Calculated properties

Task: estimate the DFT (PBEsol) result for AgBC4P2N2 in Cmm2 (remark: doubtful).
Answer: electron effective mass m* 3.00 m_e

Q: What does r2SCAN+D4 give for orthorhombic Zn2AsN3 in Cmc21?
A: The electron effective mass m* is 0.20 m_e.

Task: estimate the DFT (PBEsol) result for tetragonal TlKH2I4 in I422 (remark: doubtful).
Answer: electron effective mass m* 0.33 m_e

Q: What does GFN1-xTB (tight binding) give for tetragonal Ge5C3 in I-42m?
A: The electron effective mass m* is 0.14 m_e.